DFT results

When Ti5Ta2Nb2 (space group #2) is calculated with r2SCAN, the states at Fermi level with spin-orbit coupling is 1.25 per eV per atom and the cohesive energy with spin-orbit coupling is 5.61 eV/atom. We ran r2SCAN on Ti4Rh3Pt2 (space group C2/m) and found that its mean interband ε2 from 800 to 2500 nm is 45. We ran r2SCAN+rVV10 on Na2CdGeS4 (space group #82) and found that its electrons per atom (filled shells, Cd 4d) is 10, its band centre from the valence band top (filled shells, Cd 4d) is -7.34 eV, its electrons per atom (filled shells, Ge 4s) is 1.2, its band centre from the valence band top (filled shells, Ge 4s) is -9.71 eV, its electrons per atom (filled shells, Ge 4p) is 2.2 and its electrons per atom (filled shells, S 3p) is 4.9. We ran r2SCAN+rVV10 on CaCuScTe3 (space group #11) and found that its quadrupole coupling size (Cu) is 2.40 MHz, its highest NQR line (Cu) is 1.25 MHz, its field gradient Vzz (Sc) is -0.63 ×10²¹ V/m², its field gradient's asymmetry (Sc) is 0.49, its quadrupole coupling size (Sc) is 3.36 MHz and its highest NQR line (Sc) is 0.702 MHz. When BaAg2GaS4 (space group I222) is calculated with r2SCAN, the resistivity times mean free path along worst axis is 48.8 ×10⁻¹⁶ Ω m². When ordered K0.5Na0.5AgSe (space group #164) is calculated with r2SCAN+rVV10, the nearest neighbours (Ag–Se) is 2.62 Å, the nearest neighbours (Na–Ag) is 3.07 Å and the nearest neighbours (K–Se) is 3.41 Å. When RbVF4 (space group C2/c) is calculated with r2SCAN+U, the effective density of valence states at 300 K is 4.2e+20 per cm³ and the distance to the next valence band of its spin is 0.03 eV. We ran r2SCAN+rVV10 on C12H14Br2N2Zn (space group C2/c) and found that its electrons per atom (filled shells, C 2p) is 2.9, its band centre from the valence band top (filled shells, C 2p) is -4.37 eV, its electrons per atom (filled shells, Br 4p) is 5.7 and its band centre from the valence band top (filled shells, Br 4p) is -1.44 eV. When Cs2KInAs2 (space group Ibam) is calculated with r2SCAN+rVV10, the energy above hull is 0.0 meV/atom, the cohesive energy is 2.53 eV/atom and the density is 4.40 g/cm³. When Y3Ir2PdIn3 (space group #189) is calculated with r2SCAN, the formation energy is -0.84 eV/atom. When FrMg4P3 (space group #123) is calculated with r2SCAN+rVV10 shifted to the HSE06 gap, the refractive index at 589 nm (across c) is 2.74 and the refractive index at 589 nm (along c) is 2.71. We ran r2SCAN+rVV10 on Ca2LaInN (space group P4/mmm) and found that its volume is 24.7 Å³/atom. When Ag10In3 (space group #176) is calculated with r2SCAN, the states at the Fermi level is 0.29 per eV per atom. We ran r2SCAN on NaLaRhH5 (space group #129) and found that its formation energy is -0.51 eV/atom. We ran r2SCAN on CaLa2HfP4 (space group #10) and found that its mean Bader charge (Ca) is 1.41 e, its mean Bader charge (La) is 1.67 e, its mean Bader charge (Hf) is 1.97 e and its mean Bader charge (P) is -1.68 e. We ran r2SCAN on Tl2IrF6 (space group #164) and found that its hole mass (in the ab plane) is 13 m_e.